Computed values

tetragonal W2N in I41/amd, no. 141, free-standing (101) slab, 0.38 nm thick,, 6-atomic-layer slab, W-terminated on both sides, each cut 0.94 Å above the next N/W layer by PBEsol on rescaled r2SCAN geometries (remark: not checked against measurements) => excess energy over the bulk crystal (0 K) 1.366 eV/atom, excess energy per nominal surface area (0 K) 3.44 J/m²